Simulation summary

Calculations on the reaction Mo(CO)6 → Mo(CO)5* + CO* at a full inhibitor layer of pyridine (bound by pyridine → C5H4N* + ½ H2; 4.5 per nm²), less one molecule per cell, on bare TiN(100) (1.78 nm² cell) with r²SCAN+rVV10 yield a Bader charge of the reacting Ti atom at the transition state of 1.96 e, a Bader charge of the reacting Mo atom at the transition state of 1.42 e and a Bader charge of the reacting C atom at the transition state of 1.07 e.